First-principles data

1. WC-type tantalum mononitride, zirconium–vacancy defect pair (Zr_Ta–v_Ta), at the global minimum of its migration energy profile: RPBE (remark: not checked against measurements) solute local moment 0.0 Bohr magnetons, defect-induced magnetic moment change ΔM 0.0 Bohr magnetons